First-principles data

zinc-blende Ge0.5Si0.5, La_{Si}, chemical potentials referenced to the elemental phases | r2SCAN with HSE06 band edges (remark: not converged with the cell's size; not checked against measurements) | formation energy with the Fermi level at midgap: 1.97 eV | ground-state defect charge for E_F − E_V = E_g/2: 0.00 e